Calculations on Ca and Nb co-doped wurtzite GaN (8.33% and 4.17% of cation sites, respectively) (stress-free, single Ga42Ca4Nb2N48 special quasirandom structure, lowest-barrier path found without constraints for polarization reversal in 48 formula units) with r2SCAN (remark: not checked against measurements) yield a switching barrier of 91.8 meV per formula unit.
Calculations on polar orthorhombic HfO2 (space group 29) with a cation-site Ti fraction of 12.5% ((001) film, +2% biaxial strain, one Hf28Ti4O64 SQS, lowest-barrier unconstrained switching path found, 32 f.u.) with PBEsol (remark: not checked against measurements; the path passes a structure below both polar states; its saddle is one of uniform reversal) yield a switching barrier of 0.3 meV per formula unit.
Calculations on AlN (wurtzite), O content 6.25% of anion sites, compensating cation vacancies 2.08% of cation sites ((0001) film at +1% biaxial strain, Al47N45O3 cell, lowest unconstrained path found for polarization reversal in 48 formula units) with r2SCAN (remark: not checked against measurements) yield a switching barrier of 76.7 meV per formula unit.
Calculations on wurtzite ZnS doped with 8.33% Mg on the cation sites (stress-free, single Zn44Mg4S48 special quasirandom structure, lowest-barrier path found without constraints for polarization reversal in 48 formula units) with LDA (remark: not checked against measurements) yield a switching barrier of 84.7 meV per formula unit.
Calculations on gallium-doped ZrO2 in the polar Pca2_1 phase, Ga on 6.25% of cation sites with compensating V_O on 1.56% of O sites ((001)-oriented film at -2% epitaxial strain, biaxial, one Zr30Ga2O63 special quasirandom structure, uniform switching through the Pbcm phase, oxygen ions passing through the cation planes) with r2SCAN (remark: not checked against measurements) yield a switching barrier of 118.3 meV per formula unit, an energy of the reversed state relative to the start, with the dopants left in place of 11.7 meV per formula unit and a spontaneous polarization (half the charge switched along c) of 70.7 μC/cm².
Calculations on magnesium-doped ZrO2 in the polar Pca2_1 phase, Mg on 6.25% of cation sites with compensating V_O on 3.12% of O sites ((001) layer under equibiaxial strain of +2%, one Zr30Mg2O62 special quasi-random cell, domain-wall-free polarization reversal through the tetragonal phase) with PBEsol (remark: not checked against measurements; the tetragonal structure is distorted) yield a switching barrier of 16.1 meV per formula unit, an energy of the reversed state relative to the start, with the dopants left in place of 1.9 meV per formula unit and a spontaneous polarization (half the charge switched along c) of 39.1 μC/cm².
Calculations on Ca and Hf co-doped wurtzite AlN (8.33% and 8.33% of cation sites, respectively) ((0001) film, +2% biaxial strain, one Al40Ca4Hf4N48 SQS, lowest-barrier unconstrained switching path found, 48 f.u.) with HSE06 on r2SCAN+rVV10 geometries (remark: not checked against measurements) yield a switching barrier of 60.7 meV per formula unit.
With HSE06 on r2SCAN+rVV10 geometries, we obtain for Y/Mo co-substituted Pca2₁ HfO2 (Y on 12.5% of cation sites, Mo on 6.25% of cation sites) (zero stress, single Hf26Y4Mo2O64 SQS, homogeneous polarization switching via Pbcm, O ions crossing the cation planes) (remark: not checked against measurements) a switching barrier of 213.3 meV per formula unit.
With PBEsol, we obtain for lanthanum-doped HfO2 in the polar Pca2_1 phase, La on 12.5% of cation sites with compensating V_O on 3.12% of O sites ((001)-oriented film at 0% epitaxial strain, biaxial, one Hf28La4O62 special quasirandom structure, uniform switching through the Pbcm phase, oxygen ions passing through the cation planes) (remark: not checked against measurements; includes an atom's hop to another site) a switching barrier of 180.6 meV per formula unit, an energy of the reversed state relative to the start, with the dopants left in place of 50.7 meV per formula unit and a spontaneous polarization (half the charge switched along c) of 74.3 μC/cm².
With HSE06 on r2SCAN+rVV10 geometries, we obtain for wurtzite ZnO doped with 25% Cd on the cation sites ((0001)-oriented film at +3% epitaxial strain, biaxial, one Zn36Cd12O48 special quasirandom structure, uniform switching through the hexagonal layered (h-BN-type) phase) (remark: not checked against measurements) a switching barrier of 135.7 meV per formula unit.
With r2SCAN+rVV10, we obtain for Y/P co-substituted Pca2₁ Hf0.5Zr0.5O2 (Y on 6.25% of cation sites, P on 6.25% of cation sites) (stress-free, single Hf14Zr14Y2P2O64 special quasirandom structure, lowest-barrier path found without constraints for polarization reversal in 32 formula units) (remark: not checked against measurements; may be too low) a switching barrier of 105.4 meV per formula unit.
With r2SCAN, we obtain for wurtzite Al0.75Sc0.25N doped with Hf (6.25% of cation sites), charge-compensated by cation vacancies (2.08% of cation sites) ((0001) film, -2% biaxial strain, one Al32Sc12Hf3N48 SQS, lowest-barrier unconstrained switching path found, 48 f.u.) (remark: not checked against measurements) a switching barrier of 68.3 meV per formula unit.
Calculations on Na-doped wurtzite Zn0.67Mg0.33O with 8.33% cation substitution and compensating O vacancies on 4.17% of O sites (zero stress, single Zn28Mg16Na4O46 SQS, homogeneous polarization switching via the nonpolar h-BN-like phase) with LDA (remark: not checked against measurements) yield a switching barrier of 49.4 meV per formula unit, an energy of the reversed state relative to the start, with the dopants left in place of 12.8 meV per formula unit and a spontaneous polarization (half the charge switched along c) of 74.9 μC/cm².
With LDA, we obtain for Si/Ce co-substituted Pca2₁ HfO2 (Si on 3.12% of cation sites, Ce on 3.12% of cation sites) (zero stress, single Hf30SiCeO64 SQS, homogeneous polarization switching via the tetragonal phase) (remark: not checked against measurements; the tetragonal structure is distorted) a switching barrier of 44.4 meV per formula unit, an energy of the reversed state relative to the start, with the dopants left in place of -6.3 meV per formula unit and a spontaneous polarization (half the charge switched along c) of 51.6 μC/cm².
Calculations on Al/P co-substituted Pca2₁ HfO2 (Al on 3.12% of cation sites, P on 3.12% of cation sites) (stress-free, one SQS (Hf30AlPO64), homogeneous switching, polar layers become spacers and spacers become polar) with r2SCAN (remark: not checked against measurements; a more distorted form of the stress-free polar phase is lower; another path to the same state is lower) yield a switching barrier of 33.7 meV per formula unit.
With LDA, we obtain for wurtzite AlN with Mg on 25% of the cation sites and W on 8.33% of the cation sites (stress-free, one quasi-random Al32Mg12W4N48 cell, lowest unconstrained path found for polarization reversal in 48 formula units) (remark: not checked against measurements) a switching barrier of 77.3 meV per formula unit.
Calculations on Ba/Nb co-substituted Pca2₁ Hf0.5Zr0.5O2 (Ba on 6.25% of cation sites, Nb on 12.5% of cation sites) (zero stress, single Hf13Zr13Nb4Ba2O64 SQS, homogeneous polarization switching via the tetragonal phase) with LDA (remark: not checked against measurements) yield a switching barrier of 38.1 meV per formula unit, an energy of the reversed state relative to the start, with the dopants left in place of -18.3 meV per formula unit and a spontaneous polarization (half the charge switched along c) of 56.9 μC/cm².
With HSE06 on r2SCAN+rVV10 geometries, we obtain for wurtzite GaN with Sr on 12.5% of the cation sites and Sn on 12.5% of the cation sites (stress-free, one quasi-random Ga36Sr6Sn6N48 cell, lowest unconstrained path found for polarization reversal in 48 formula units) (remark: not checked against measurements) a switching barrier of 75.8 meV per formula unit.
With r2SCAN+rVV10, we obtain for Mg and Zr co-doped wurtzite GaN (16.7% and 16.7% of cation sites, respectively) ((0001) film, +2% biaxial strain, one Ga32Mg8Zr8N48 SQS, lowest-barrier unconstrained switching path found, 48 f.u.) (remark: not checked against measurements) a switching barrier of 77.6 meV per formula unit.
With r2SCAN, we obtain for polar orthorhombic (Pca21) ZrO2 with uncompensated vacancies on 1.56% of the O sites ((001) film at -2% biaxial strain, Zr32O63 cell, uniform polarization reversal through the tetragonal structure) (remark: not checked against measurements) a switching barrier of 42.2 meV per formula unit, an energy of the reversed state relative to the start, with the dopants left in place of 0.1 meV per formula unit and a spontaneous polarization (half the charge switched along c) of 59.5 μC/cm².
With PBEsol, we obtain for La/Ta co-substituted Pca2₁ HfO2 (La on 6.25% of cation sites, Ta on 6.25% of cation sites) ((001) film, -2% biaxial strain, Hf28La2Ta2O64 SQS cell, homogeneous polarization switching with polar and spacer layers interchanged) (remark: not checked against measurements) a switching barrier of 57.9 meV per formula unit, an energy of the reversed state relative to the start, with the dopants left in place of -3.1 meV per formula unit and a spontaneous polarization (half the charge switched along c) of 57.9 μC/cm².
Calculations on polar o-ZrO2 with 12.5% of the cations replaced by Al, placed by filling adjacent cation planes normal to its b axis in turn, and 3.12% of the O sites vacant for compensation (stress-free Zr28Al4O62 supercell, lowest-barrier unconstrained polarization reversal pathway found in 32 f.u.) with HSE06 on r2SCAN+rVV10 geometries (remark: not checked against measurements; the polar phase is strongly distorted) yield a switching barrier of 88.7 meV per formula unit.
With r2SCAN, we obtain for polar orthorhombic (Pca21) ZrO2 with Al on 6.25% of the cation sites and Ta on 6.25% of the cation sites ((001) film at -2% biaxial strain, one quasi-random Zr28Al2Ta2O64 cell, lowest unconstrained path found for polarization reversal in 32 formula units) (remark: not checked against measurements) a switching barrier of 24.8 meV per formula unit.
Calculations on zinc-doped ZrO2 in the polar Pca2_1 phase, Zn on 3.12% of cation sites with compensating V_O on 1.56% of O sites ((111) film, +2% biaxial strain, Zr31ZnO63 SQS cell, homogeneous polarization switching with polar and spacer layers interchanged) with r2SCAN+rVV10 (remark: not checked against measurements) yield a switching barrier of 25.8 meV per formula unit, an energy of the reversed state relative to the start, with the dopants left in place of 11.8 meV per formula unit, a spontaneous polarization (half the charge switched along c) of 43.4 μC/cm² and a spontaneous polarization (normal to the film) of 24.7 μC/cm².
Calculations on wurtzite ZnO with Na on 4.17% of the cation sites and Ga on 4.17% of the cation sites (stress-free, one quasi-random Zn44Na2Ga2O48 cell, uniform polarization reversal through the layered hexagonal structure) with r2SCAN (remark: not checked against measurements) yield a switching barrier of 106.6 meV per formula unit, an energy of the reversed state relative to the start, with the dopants left in place of 1.8 meV per formula unit and a spontaneous polarization (half the charge switched along c) of 84.2 μC/cm².
Calculations on Zn and Si co-doped wurtzite AlN (16.7% and 16.7% of cation sites, respectively) ((0001) film, -3% biaxial strain, one Al32Zn8Si8N48 SQS, lowest-barrier unconstrained switching path found, 48 f.u.) with r2SCAN (remark: not checked against measurements) yield a switching barrier of 93.9 meV per formula unit.
Calculations on Ba/W co-substituted Pca2₁ HfO2 (Ba on 6.25% of cation sites, W on 6.25% of cation sites) (stress-free, one SQS (Hf28Ba2W2O64), homogeneous switching, polar layers become spacers and spacers become polar) with r2SCAN (remark: not checked against measurements; another path to the same state is lower) yield a switching barrier of 21.4 meV per formula unit.
With PBEsol, we obtain for wurtzite AlN with Y on 33.3% of the cation sites ((0001) film at -1% biaxial strain, one quasi-random Al32Y16N48 cell, uniform polarization reversal through the layered hexagonal structure) (remark: not checked against measurements) a switching barrier of 352.2 meV per formula unit and an energy of the reversed state relative to the start, with the dopants left in place of 1.6 meV per formula unit.
Calculations on gadolinium-doped HfO2 in the polar Pca2_1 phase, Gd on 6.25% of cation sites with compensating V_O on 1.56% of O sites ((111) film, 0% biaxial strain, Hf30Gd2O63 SQS cell, homogeneous polarization switching with polar and spacer layers interchanged) with r2SCAN (remark: not checked against measurements) yield a switching barrier of 65.1 meV per formula unit, an energy of the reversed state relative to the start, with the dopants left in place of 17.8 meV per formula unit and a spontaneous polarization (half the charge switched along c) of 46.8 μC/cm².
With r2SCAN+rVV10, we obtain for polar orthorhombic (Pca21) HfO2 with Y on 6.25% of the cation sites and compensating vacancies on 1.56% of the O sites ((001) film at -1% biaxial strain, one quasi-random Hf30Y2O63 cell, lowest unconstrained path found for polarization reversal in 32 formula units) (remark: not checked against measurements; the path passes a structure below both polar states) a switching barrier of 32.9 meV per formula unit.
With LDA, we obtain for polar orthorhombic (Pca21) Hf0.5Zr0.5O2 with Lu on 6.25% of the cation sites and compensating vacancies on 1.56% of the O sites ((001) film at -2% biaxial strain, one quasi-random Hf15Zr15Lu2O63 cell, lowest unconstrained path found for polarization reversal in 32 formula units) (remark: not checked against measurements; the path passes a structure below both polar states) a switching barrier of 30.9 meV per formula unit.